the study of a defect in DD-RSH-CAM (with r2SCAN+rVV10's lattice and size correction) run on Ca4Bi2O in I4/mmm, interstitial S finished: defect's acceptor level by DD-RSH-CAM, above the valence-band top = 1.26 eV, defect's deepest level by DD-RSH-CAM, from the nearer band edge = 0.28 eV
DFT-r2SCAN run on Heusler Ru2NbGa in Fm-3m finished: density = 10.38 g/cm³, energy above competing phases = -202 meV/atom, cohesive energy = 6.05 eV/atom, states at Fermi level = 0.04 per eV per atom